RuAuNi₄Si₆ (ruthenium gold nickel silicide) (space group Pmm2, #25) / OFR2 / formation energy from the elements -0.30 eV/atom
MgCdHg₄Se₂Te₄ (space group C2, #5) / hybrid DFT (HSE06) / formation energy from the elements -0.40 eV/atom
CdSnZnSe₃ (cadmium tin zinc selenide) (space group P3m1, #156) / WC (remark: doubtful: it includes the strain energy of another functional's geometry) / formation energy from the elements -0.44 eV/atom
Ag₅PS₄Cl₂ (space group Amm2, #38) / DFT (PBEsol) / formation energy from the elements -0.29 eV/atom
manganese diboride (space group R3̄m, #166) / DFT (PBEsol) / formation energy from the elements -0.38 eV/atom [expt.: MnB2 (P6/mmm): formation enthalpy -94.14 kJ/mol (298 K)]
intermetallic NiPd₈In₅ (space group Amm2, #38) / MACE-MPA-0 (machine-learned potential) / formation energy from the elements -0.42 eV/atom
intermetallic MoRu₂Co (space group Pmm2, #25) / r2SCAN+rVV10 / formation energy from the elements 0.08 eV/atom
C₄H₁₀S (space group P1, #1) / DFT (LDA) (remark: doubtful: it includes the strain energy of another functional's geometry) / formation energy from the elements -0.28 eV/atom
CaHfSiGeO₇ (space group P1, #1) / DFT (PBEsol) / formation energy from the elements -2.91 eV/atom
Cu₃GeO₄ (space group I4̄2m, #121) / DFT (r2SCAN) / formation energy from the elements -0.93 eV/atom
Y₃C₂ (yttrium carbide) (space group R3̄m, #166) / DFT (r2SCAN) / formation energy from the elements -0.49 eV/atom
intermetallic MgLaNi₂Sn₂ (space group P3̄m1, #164) / DFT (PBEsol) / formation energy from the elements -0.52 eV/atom